tetragonal InZrSc2 [P4/mmm] (-2% (001) biaxial strain) was studied in PET-OMAD-S (machine-learned potential) (remark: doubtful: it relaxed to a cell whose proportions differ from the given one's by over 8%), where its E(ε) − E(0) equals 1.616 meV per atom and its mean biaxial stress (tension positive) equals -0.727 GPa.

tetragonal NbN (niobium(III) nitride) [I41md] (+2.4% (001) biaxial strain) was studied in DFT (PBEsol), where its E(ε) − E(0) equals 29.12 meV per atom and its mean biaxial stress (tension positive) equals 17.69 GPa.

Within DFT (PBEsol), Sr4Au4As3P [Imm2] (-1.5% biaxial strain in the (001) plane) is found to have an E(ε) − E(0) of 2.710 meV per atom and a mean biaxial stress (tension positive) of -1.200 GPa.

Within PET-OMAD-S (machine-learned potential), HfSeH2 [Pmn21] (+2% uniaxial strain along [100], other dimensions held) is found to have an E(ε) − E(0) of 2.348 meV per atom and a uniaxial normal stress (compression negative) of 3.505 GPa.

Within HSE06 hybrid DFT, rhombohedral Sn6Si3Ge [R3m] (-0.5% strain applied along the [11-20] axis) is found to have an E(ε) − E(0) of 0.259 meV per atom and a uniaxial normal stress (compression negative) of -0.555 GPa.

rhombohedral Zn2Mg3Se2Te3 [R3m] (+1% (10-10) biaxial strain) was studied in r2SCAN meta-GGA, where its E(ε) − E(0) equals 1.406 meV per atom and its mean biaxial stress (tension positive) equals 0.774 GPa.

Within DFT (PBEsol), trigonal Zn4CdTe5 [P3m1] (-2% (0001) biaxial strain) is found to have an E(ε) − E(0) of 7.200 meV per atom and a mean biaxial stress (tension positive) of -2.035 GPa.

Hf2CN4 [P-3m1] (-1% uniaxial strain along [0001]) was studied in DFT (PBEsol), where its E(ε) − E(0) equals 1.099 meV per atom and its uniaxial normal stress (compression negative) equals -2.724 GPa.

monoclinic Ga2MgSe2Te2 [C2] (+2% (100) biaxial strain) was studied in BEEF-vdW, where its E(ε) − E(0) equals 3.020 meV per atom and its mean biaxial stress (tension positive) equals 0.818 GPa.

γ′-trinickel aluminide [Pm-3m] (+2% strain applied along the [001] axis) was studied in EAM (force field), where its E(ε) − E(0) equals 1.654 meV per atom and its uniaxial normal stress (compression negative) equals 2.546 GPa.

reidite-type hafnium(IV) silicate (+1.2% (110) biaxial strain) was studied in DFT (PBEsol), where its E(ε) − E(0) equals 3.696 meV per atom and its mean biaxial stress (tension positive) equals 5.045 GPa.

delafossite silver aluminium oxide [R-3m] (ε_biax = +1.6% in the (0001) plane, all other strains zero) was studied in rVV10, where its E(ε) − E(0) equals 6.002 meV per atom and its mean biaxial stress (tension positive) equals 5.411 GPa.